Computed values

B interstitial at the coincidence interface between tetragonal WSi₂(110) and Ta-terminated TaN(0001) (WC structure), one solute per 0.71 nm² of interface, lattice-matched at 4:9 surface cells with a 0.2° twist, mismatch strain of 3.1% and 2.3% taken up by TaN / RPBE (remark: not checked against measurements; an idealized interface, with no sites tried inside the TaN) / interstitial segregation energy from bulk WSi₂ at the lowest-energy segregation site (negative if exothermic) -2.37 eV